Computed values

We ran r²SCAN-D4//ωB97X-D3(BJ) on the gas-phase ligand exchange HfH2F2 + BH3 → HfH3F + BH2F (remark: not checked against measurements) and found that its molar reaction enthalpy ΔrH at T = 298 K is 97.7 kJ/mol. We ran ωB97M-V//r²SCAN+rVV10 on the ligand transfer O* + POCl3 → O-POCl2* + Cl*, which hands Cl to a top Zn atom (originally bonded to 3 O) on bare wz-ZnO(10-10) (simulation cell with a 1.34 nm² cross-section parallel to the surface) (remark: not checked against measurements) and found that its activation energy from the adsorbed state is 0.19 eV, its relative energy of the transition state, with the separated reactants as zero is -0.93 eV and its reverse barrier is 2.79 eV. When H interstitial (H_i) near the interface, o-Hf0.5Zr0.5O2(100) on a-Al2O3 (site in a-Al2O3 at 3.5 Å from interface no. 1, bound to 1 O in the +1 state and to 2 Al in the -1 state) is calculated with DFT-HSE06 (remark: one site in one model; one charge is only metastable; its depth differs with its charge; this method missed its lab check; includes rebonding), the vertical level for charge 0 → +1 above the VBM of orthorhombic Hf0.5Zr0.5O2 is 0.65 eV, the lattice relaxation energy following the vertical 0 → +1 transition is 5.13 eV and the configuration-coordinate difference ΔQ between the +1 and 0 charge states is 8.2 amu^½ Å. We ran DD-PBE0 on HSE06 geometries on the C-C pair (C_i–C_Si) in 4H-carborundum (4H polytype, charge -1, spin 1/2, on the quasi-cubic site of Si, about Cs symmetry, nucleus: Si with 4 C at 1.83 to 1.89 Å, 2.67 Å from the atom with the most spin, mean of 2 alike) (remark: the isotropic part lacks core polarization) and found that its Si-29 contact hyperfine constant is -57.2 MHz and its anisotropic ²⁹Si hyperfine constant b (A∥ = a + 2b) is -4.01 MHz. When the reaction B(CH3)3(g) → B(CH3)2* + CH3* (dissociative adsorption) at two bonded surface atoms (bare Ge and bare Ge) on otherwise H-terminated Ge(110) (cell cross-section 1.36 nm² parallel to the surface) is calculated with rev-vdW-DF2//r²SCAN+rVV10 (remark: r2SCAN+rVV10 missed its lab check on barriers), the activation energy from the adsorbed state is 0.86 eV, the ΔE‡ measured from the infinitely separated reactants is 0.53 eV, the reverse barrier is 1.31 eV and the overall reaction barrier, maximum energy rise from any state to a subsequent state is 0.86 eV. We ran r²SCAN+rVV10 on the etch step (*O)SiF3 + H2O(g) → *OH + SiF3(OH)(g) (H2O breaking the last Si-O back bond; once the site has reacted with 3 HF) on bare α-quartz SiO2(0001), closed by siloxane bridges (1.44 nm² cell) (remark: one edge is a state of the slab's back) and found that its E_LUMO − E_vac of the slab (after the step, any gaseous product desorbed) is -2.16 eV. When a wurtzite-phase ZnO(0001) layer between two molybdenum (110) contacts held at the same potential (8-cation-layer film, bcc Mo coherently strained to the film, monodomain) is calculated with r²SCAN+rVV10 (remark: not checked against measurements), the bulk ⟨Δz⟩ (mean out-of-plane polar cation–anion offset) is 0.63 Å. We ran B3LYP-D4/C-PCM on intermediate, Si-O cleavage in SiH(GeH3)2-OH by H2O (aq), cluster model of SiGe (3 further explicit waters, in pure water, associative path; at this point: adduct) and found that its Si-O bond distance (bond to the leaving group) is 1.783 Å. We ran LC-ωPBE-D3(BJ)/SMD//B3LYP-D4 on the aqueous cleavage of the Si-Si bond of Si(OH)-Si at a corner of a ten-atom cage cut from silicon and capped with H, as on a (111) face (a cluster model of silicon) by water (helped by H3PO4) (3 further explicit waters, etchant at 1 mol/L, an alternative to the lowest path found, associative path) (remark: this method missed its lab check; the vibrations don't confirm a saddle) and found that its ΔG‡(25 °C, largest rise from reactants or any earlier minimum) is 128.8 kJ/mol. We ran r²SCAN molecular dynamics on the recoil ejection of GaF from the surface of rearranged form of bare β-Ga2O3(010), then modified (O replaced by 2 F: 0.7 per nm²) (Ga at z_top − 0.53 Å (z_top = highest atom), GaF kicked as one unit along the outward normal with its shared ligands, bonded to the surface via 3 Ga-O and 1 F-Ga, A = 1.37 nm², T = 0 K, 16.23 eV recoil, single trajectory) and found that its potential energy gain after 9.01 fs is 1.79 eV, its potential energy gain after 19.04 fs is 4.19 eV, its potential energy gain after 29.08 fs is 6.17 eV, its potential energy gain after 41.99 fs is 7.65 eV, its potential energy gain after 55.82 fs is 8.33 eV and its potential energy gain after 71.67 fs is 9.44 eV. We ran DFT-r2SCAN on a Na-for-Be substitution (Na_Be) in wurtzite beryllium monoxide (P63mc, hexagonal) and found that its closest sodium–oxygen distance, charge state 0 is 1.96 Å and its off-center displacement of Na (charge state 0) is 0.13 Å. When N2O on Cl-precovered Mo(110) (8.9 Cl/nm²) (1.12 nm² of surface per periodic cell) is calculated with rev-vdW-DF2 (remark: the layer rearranges into a higher form than its reference, and a lower one may exist; an adsorbed state may be short-lived), the shortest N–Mo bond length between adsorbate and surface is 2.04 Å, the internal N-N bond length of the adsorbate is 1.39 Å and the intra-adsorbate N–O bond length is 1.23 Å. We ran r²SCAN-D4/SMD//B3LYP-D4 with no outer waters on the aqueous conversion of [In(CH2N5)2(OH)(H2O)3] (distorted octahedral, singlet, ligand bound by 2 ring N) to [In(CH2N5)(CH3N5)(OH)2(H2O)] (trigonal bipyramidal, singlet, ligand bound by 2 ring N, protonated at ring N) (balanced by liquid water; ligand, in any protonation state: 5-aminotetrazolate) (remark: not checked against measurements) and found that its standard ΔG at 25 °C is 0.9 kJ/mol. We ran DFT-PBEsol on a single Zr adatom on Rh(111) (remark: the same calculation in r2SCAN+rVV10 missed its lab check on metal adatoms) and found that its atomic adsorption energy with respect to the isolated atom (negative means binding) is -8.209 eV. When Zn on Si's site next to interstitial Li in diamond cubic Si (Fd-3m) (charge 0, spin 1/2, about C1 symmetry, nucleus: Si with 4 Si at 2.36 to 2.37 Å, 5.91 Å from the atom with the most spin) is calculated with r²SCAN on HSE06 geometries (remark: probably depends on the cell's size; the isotropic part lacks core polarization), the Si-29 contact hyperfine constant is -8.56 MHz and the anisotropic ²⁹Si hyperfine constant b (A∥ = a + 2b) is -4.14 MHz. We ran PBEsol on r²SCAN geometries on the recoil ejection of AlCl2 from the surface of Cl-modified Al(111) (7.3 Cl nm⁻² added to the bare surface) (whole AlCl2 group kicked along the outward surface normal, 2 Al–Cl bonds to the surface, group's Al atom 2.07 Å below the topmost atom, 0.83 nm² cell, 0 K) (remark: the same calculation in r2SCAN missed its lab check on differences between elements' cohesive energies) and found that its neutral AlCl2 removal energy at frozen geometry is 4.20 eV. We ran binary-encounter-Bethe (BEB) theory on G0W0 levels//ωB97X-D3(BJ) on gaseous SiCl3(Me-amd) (name: trichloro(N,N'-dimethylacetamidinato)silane) (remark: not checked against measurements) and found that its total electron ionization cross section at 70 eV is 28.4 Å², its total electron ionization cross section at 100 eV is 27.4 Å², its total electron ionization cross section at 200 eV is 21.4 Å², its total electron ionization cross section at 500 eV is 12.4 Å² and its total electron ionization cross section at 1000 eV is 7.46 Å². We ran PBEsol + Kubo-Greenwood on randomly placed F atoms on Cu sites in Cu (Fm-3m) (12.0 per 100 lattice sites, atoms at rest, averaged over directions) (remark: the lattice partly rebuilt itself on relaxing) and found that its electrical resistivity in the T → 0 limit is 65.2 μΩ·cm and its ρ_res/c (c = defect concentration) is 5.4 μΩ cm per % of sites. When the reaction N2H4(g) → NH2* + NH2* (dissociative adsorption; NH2 goes to the Ga atom and NH2 to the N atom) at two top atoms that face each other across a trough (bare Ga and bare N) on clean GaN(10-10) surface (cell cross-section 1.32 nm² parallel to the surface) is calculated with r²SCAN+rVV10 (remark: this method missed its lab check on barriers), the activation energy from the adsorbed state is 2.47 eV, the ΔE‡ measured from the infinitely separated reactants is 0.29 eV and the reverse barrier is 1.99 eV. When the reaction Ru(acac)2(CO)2* + O* → Ru(CH3C(O)CHC(CH2)O)(acac)(CO)2* + OH* on Ru(10-15) precovered with 5.9 O per nm² (1.69 nm² cell, acac: acetylacetonate) is calculated with harmonic transition-state theory on optB88-vdW//rev-vdW-DF2 (remark: the same calculation in rev-vdW-DF2 missed its lab check on clean surfaces' barriers; the layer rearranges into a higher form than its reference, and a lower one may exist; the search may have missed a lower arrangement of the layer; may be too fast, as any rise to the separated fragments isn't counted), the log10 of the forward rate coefficient in s⁻¹ per surface site at 200 °C, for unit coverages of the reactants is -1.4, the log10 of the forward rate coefficient in s⁻¹ per surface site at 300 °C, for unit coverages of the reactants is 1.2 and the log10 of the forward rate coefficient in s⁻¹ per surface site at 400 °C, for unit coverages of the reactants is 2.9. When the cleavage of the Sn–O bond by aqueous HF2⁻ in the Sn(OH)3-OSn(OH)3 cluster model of SnO2 (4 extra explicit H2O, [etchant] = 1 M, incoming ligand coordinates to the metal first) is calculated with PBE0-D3(BJ)/SMD//B3LYP-D4 (remark: this method missed its lab check; the metal has fewer neighbors than in many solids, so may react far more easily than its film; the metal may hold too few waters; ωB97M-V's barriers on metals are below measured ones; forms with a further bridge, which can be much lower, were left out), the ΔG‡(25 °C, largest rise from reactants or any earlier minimum) is 49.5 kJ/mol and the log10 of the pseudo-first-order Eyring rate constant per bond in s⁻¹ at 25 °C and 1 mol/L etchant is 4.1. We ran rev-vdW-DF2 on solid Cr(C8H11)2 (C8H11 has SMILES CC1(C)C=C[CH-]C=C1) (molecular solid, SG P212121, 4 f.u./primitive cell) and found that its mean Cr-C bond length is 2.159 Å, its shortest intermolecular carbon–hydrogen contact distance is 2.66 Å, its minimum intermolecular C–C distance is 3.26 Å and its minimum intermolecular H–H distance is 2.17 Å. When a F-for-O substitution (F_O) in ordered Mg0.5Zn0.5O (Pmc21, orthorhombic) (ordered alloy, lattice site 2a, coordination shell Mg ×2, Zn ×2 at avg. 1.98 Å) is calculated with r²SCAN with HSE06 band edges (remark: this method missed its lab check), the highest thermodynamically stable charge state is 1 e and the lowest stable charge state q is 0.00 e. We ran DFT-HSE06 on the Li-Al pair (Li_Zn–Al_Ga) in InGaZnO4 (indium gallium zinc oxide) (P2/m, monoclinic) (ordered-cation model, N↑ − N↓ equivalent to 1 μB at q = 0 and 0 μB at q = -1) (remark: the pair isn't bound at some charges; from an extrapolated curve; such values missed their lab check) and found that its relaxation energy in charge state 0, from the equilibrium geometry of charge state -1 is 0.94 eV and its Huang–Rhys factor in charge state 0, starting from the geometry of charge state -1 is 25.